Simulation summary

## wurtzite zinc monoxide [P63mc], As substituting for O, charge 0, spin 1/2, about Cs symmetry, nucleus: Zn with 3 O at 1.95 to 1.97 Å and 1 As at 2.33 Å, 2.33 Å from the atom with the most spin
r2SCAN on HSE06 geometries results
C_Q(⁶⁷Zn): 11.8 MHz
∫(ρ↑ − ρ↓) dV over the atom's Voronoi cell: 0.041 electrons